With rev-vdW-DF2, we obtain for the step Ir(acac)(CO)2* → Ir(CO)2* + acac* on an Ir(211) slab carrying 7.7 preadsorbed NH per nm² (1.82 nm² cell, acac: acetylacetonate) a Ir-O distance in the transition state (breaking bond) of 2.94 Å, a magnitude of the transition state's imaginary frequency (rigid slab) of 56 cm-1, a net Bader charge on the adsorbate in the transition state of -1.02 e and a zero-point correction to the forward barrier of -0.01 eV.